Calculated properties

At the r²SCAN level, CaRhGaGe2 (I-4m2, No. 119) shows an electrons per atom (filled shells, Ge 4s) of 1.3, a band centre from the Fermi level (filled shells, Ge 4s) of -9.36 eV, an electrons per atom (filled shells, Ge 4p) of 3.1 and a band centre from the Fermi level (filled shells, Ge 4p) of -3.62 eV. According to r²SCAN, CsKSiO3 (P-1, No. 2) has an electrons per atom (filled shells, Cs 5p) of 5.9, a band centre from the valence band top (filled shells, Cs 5p) of -6.95 eV, an electrons per atom (filled shells, K 3p) of 6.0, a band centre from the valence band top (filled shells, K 3p) of -11.99 eV, an electrons per atom (filled shells, Si 3p) of 0.9 and a band centre from the valence band top (filled shells, Si 3p) of -3.51 eV. At the r²SCAN level, tristrontium diarsenate (P21/c, No. 14) shows an electrons per atom (filled shells, As 4s) of 0.5, a band centre from the valence band top (filled shells, As 4s) of -7.27 eV, an electrons per atom (filled shells, As 4p) of 1.2, a band centre from the valence band top (filled shells, As 4p) of -3.83 eV, an electrons per atom (filled shells, O 2p) of 5.1 and a band centre from the valence band top (filled shells, O 2p) of -1.54 eV. At the r²SCAN level, Ba3In2Al (P21/c) shows an electrons per atom (filled shells, Ba 5p) of 6.0, a band centre from the Fermi level (filled shells, Ba 5p) of -14.34 eV, an electrons per atom (filled shells, In 5s) of 1.4, a band centre from the Fermi level (filled shells, In 5s) of -5.26 eV, an electrons per atom (filled shells, In 5p) of 2.8 and a band centre from the Fermi level (filled shells, In 5p) of -1.48 eV. According to r²SCAN, Ti2NiIr2CuAl2 (P-4m2, No. 115) has an electrons per atom (filled shells, Cu 3d) of 9.7, a band centre from the Fermi level (filled shells, Cu 3d) of -3.58 eV, an electrons per atom (filled shells, Al 3p) of 2.6 and a band centre from the Fermi level (filled shells, Al 3p) of -3.97 eV. At the r²SCAN level, Ca2Pd6BiSb (C2/m, No. 12) shows an electrons per atom (filled shells, Sb 5s) of 1.6, a band centre from the Fermi level (filled shells, Sb 5s) of -10.20 eV, an electrons per atom (filled shells, Sb 5p) of 3.6 and a band centre from the Fermi level (filled shells, Sb 5p) of -3.74 eV. According to r²SCAN, Hf2CoZn (P4/mmm, No. 123) has an electrons per atom (filled shells, Hf 5d) of 3.4, a band centre from the Fermi level (filled shells, Hf 5d) of -2.14 eV, an electrons per atom (filled shells, Co 3d) of 7.7, a band centre from the Fermi level (filled shells, Co 3d) of -2.40 eV, an electrons per atom (filled shells, Zn 3d) of 9.9 and a band centre from the Fermi level (filled shells, Zn 3d) of -7.46 eV. At the r²SCAN level, YPt2Zn3 (P6/mmm, No. 191) shows an electrons per atom (filled shells, Y 4d) of 2.3, a band centre from the Fermi level (filled shells, Y 4d) of -2.60 eV, an electrons per atom (filled shells, Pt 5d) of 9.2, a band centre from the Fermi level (filled shells, Pt 5d) of -3.43 eV, an electrons per atom (filled shells, Zn 3d) of 10 and a band centre from the Fermi level (filled shells, Zn 3d) of -7.54 eV. At the r²SCAN level, PbGdAgS3 (C2/m) shows an electrons per atom (filled shells, Gd 4f) of 7.1, a band centre from the valence band top (filled shells, Gd 4f) of -4.76 eV, an electrons per atom (filled shells, S 3p) of 4.8 and a band centre from the valence band top (filled shells, S 3p) of -2.56 eV. At the r²SCAN level, YRh2B2C (I4/mmm, No. 139) shows an electrons per atom (filled shells, Y 4d) of 1.7, a band centre from the Fermi level (filled shells, Y 4d) of -3.16 eV, an electrons per atom (filled shells, Rh 4d) of 8.2, a band centre from the Fermi level (filled shells, Rh 4d) of -2.69 eV, an electrons per atom (filled shells, B 2p) of 2.4 and a band centre from the Fermi level (filled shells, B 2p) of -4.57 eV. According to r²SCAN, Na9Sn4 (P63/mmc) has an electrons per atom (filled shells, Sn 5s) of 1.6, a band centre from the Fermi level (filled shells, Sn 5s) of -6.95 eV, an electrons per atom (filled shells, Sn 5p) of 3.5 and a band centre from the Fermi level (filled shells, Sn 5p) of -1.59 eV. According to r²SCAN+rVV10, BiInAl2Se6 (C2/c, No. 15) has an electrons per atom (filled shells, Al 3p) of 1.6, an electrons per atom (filled shells, Se 4p) of 4.6 and a band centre from the valence band top (filled shells, Se 4p) of -2.47 eV.